Simulation summary

Task: estimate the Stillinger-Weber (force field) result for HgZn3Se2Te2 (Pmm2) (+1% uniaxial strain along [100]) (remark: without LO-TO splitting).
Answer: maximum zone-center phonon frequency (no LO-TO splitting) 306 cm-1

Task: estimate the LDA result for B3PSb2 (P3m1).
Answer: average electron effective mass 0.34 m_e

Task: estimate the SCAN result for a sheet of MoSSe (-1.5% biaxial strain in its plane).
Answer: E_vac − E_VBM 5.74 eV

Q: What does PBEsol give for TaMo3 (Cmmm)?
A: The density of states within about 0.2 eV of the Fermi energy is 0.467 states/eV per atom and the average v_F is 7.156 10⁵ m/s.

Q: What does PBEsol give for GeZn2PSb (P4mm)?
A: The density of states within about 0.2 eV of the Fermi energy is 0.333 states/eV per atom.

Task: estimate the LDA result for molybdenum phosphide (MoP) (I41md) (remark: doubtful: differences from other cells or methods may come from unequal k-meshes, smearings or other settings).
Answer: G_VRH 123.6 GPa, modulus of elasticity (Hill average) 317.7 GPa, C11 417.7 GPa, C12 187.0 GPa, C13 172.7 GPa and C33 336.2 GPa

Task: estimate the PBE result for wurtzite zinc selenide (+2.4% biaxial strain in the (10-10) plane).
Answer: calculated smallest valence-to-conduction band gap at the same k-point 0.925 eV
Experimentally, unstrained ZnSe (wurtzite, P63mc) has a band gap of 2.8 eV (300 K, direct).

Q: What does PBEsol give for Fe3Cu3Se4 (Cm)?
A: The total magnetic moment per atom is 0.61 μ_B/atom.

Q: What does LDA give for BaSrHf2O6 (P4/mmm)?
A: The ΔH_f is -3.70 eV/atom.

Q: What does revPBE give for ZrC (Fm-3m) (on the lattice of TiC)?
A: The VRH Poisson's ratio is 0.288, the longitudinal sound speed in the polycrystalline material is 10.23 km/s, the S-wave velocity of the polycrystalline material is 5.586 km/s and the Debye temperature Θ_D from the average sound velocity is 851.7 K.
Experiment gives unstrained ZrC (NaCl type, Fm-3m) a Debye temperature of 690 K (from elastic constants). Experiment gives unstrained ZrC (face-centred cubic, Fm-3m) a Poisson's ratio of 0.2.

Q: What does MACE-MPA-0 (machine-learned potential) give for LaScAl2O6 (P-3m1)?
A: The bulk modulus is 154 GPa.

Task: estimate the WC result for WPt (Pmma) (on the lattice of WAg).
Answer: density of states within about 0.2 eV of the Fermi energy 0.632 states/eV per atom and average v_F 4.202 10⁵ m/s

Q: What does HSE06@PBE give for Pb2SbNbO6 (Amm2) (+2.4% biaxial strain in the (001) plane, other dimensions held)?
A: The calculated VBM–CBM gap is 1.50 eV.

Task: estimate the PBE result for Zn4InScO7 (P63/mmc) (on the lattice of Zn4InGaO7).
Answer: mean distance to the closest neighbouring atom 1.981 Å and mean distance between the scandium site and the 5 closest atoms 2.002 Å

Task: estimate the PBEsol result for Li2AgAl (F-43m) (on the lattice of Li2AgSn).
Answer: density of states within about 0.2 eV of the Fermi energy 0.348 states/eV per atom and average v_F 9.563 10⁵ m/s

Q: What does PET-OMAD-S (machine-learned potential) give for zinc-blende tin carbide?
A: The empirically estimated Vickers hardness is 12.14 GPa, the longitudinal sound speed in the polycrystalline material is 5.877 km/s, the S-wave velocity of the polycrystalline material is 3.436 km/s and the Debye temperature Θ_D from the average sound velocity is 450.7 K.